First-principles data

Within DFT-PBEsol, KNa4I5 [Immm] is found to have a bulk modulus of 16 GPa.
BaZnS2 [P42/m] was studied in MACE-MPA-0 (machine-learned potential), where its bulk modulus equals 24 GPa.
Within PET-OMat-S (machine-learned potential), Fe12GaSn [P2/m] is found to have a bulk modulus of 133 GPa.
In4AlP3As2 [Imm2] was studied in MACE-MPA-0 (machine-learned potential), where its bulk modulus equals 67 GPa.
HfMnO4 [P2/c] was studied in CHGNet 0.3.0 (machine-learned potential) (remark: not the ground state), where its bulk modulus equals 148 GPa.
NbRuAu [Cmcm] was studied in DFT-PBEsol, where its bulk modulus equals 219 GPa.
Within DFT-PBEsol, TiOsRuSi [F-43m] is found to have a bulk modulus of 282 GPa.
In2Sb2S3Te3 [R3m] was studied in PET-OMAD-S+D3(BJ) (machine-learned potential), where its bulk modulus equals 50 GPa.
Au3TaSeS3 [R3m] was studied in DFT-HSE06, where its bulk modulus equals 34 GPa.
Ca4Ag2ZnGa [R-3m] was studied in MACE-MPA-0 (machine-learned potential), where its bulk modulus equals 33 GPa.
Within rVV10, Sn3ZnO4 [Amm2] is found to have a bulk modulus of 32 GPa.
LaYGa2Al2 [P-3m1] was studied in DFT-PBEsol, where its bulk modulus equals 70 GPa.